crystal  case  functional  remark  result
bare Rh(111)  ordered monolayer of the thiol C4H10S (R-SH → RS* + ½ H2, R = butyl), 4.6 molecules per nm², 2 per cell  optB88-vdW on rev-vdW-DF2 geometries  not checked against measurements; noisy by about 0.05 eV  work function of the surface without the monolayer 5.47 eV
a-SiO$_2$ with one OH per six Si and one extra Mg atom  charge +2, Fermi level at mid-gap, mean over cells' lowest sites  r2SCAN+rVV10 on r2SCAN geometries  not checked against measurements; the glass is a bond-switching model  solution energy relative to bulk Mg -1.23 eV; solution energy referenced to the isolated Mg atom -3.05 eV
gas-phase reaction Pt(EtCp)Me3 → PtMe3 + EtCp  -  ωB97M-V//PBE0-D3(BJ)  not checked against measurements  enthalpy of bond dissociation at 298 K 307.1 kJ mol⁻¹; Gibbs free energy change of the reaction at 298 K and 1 bar 240 kJ mol⁻¹; Gibbs free energy change of the reaction at 500 K and 1 bar 194 kJ mol⁻¹; Gibbs free energy change of the reaction at 700 K and 1 bar 148 kJ mol⁻¹
hcp Re (21$\bar{3}$1) twin boundary  -  r2SCAN  -  min. Re-Re interatomic distance, d$_{min}$ 2.50 angstrom